We ran PBEsol on a (100) slab of V3B2 (vanadium boride) (space group #127) (5.7 Å thick film) and found that its γ_surf is 4.28 J m-2.

When Ba substituting for Cs in CsHg2 (space group Fd-3m) (1 in 8) is calculated with MS2 (remark: doubtful), the mean density of states in a window of roughly ±0.4 eV centred on E_F is 0.718 states/eV per atom.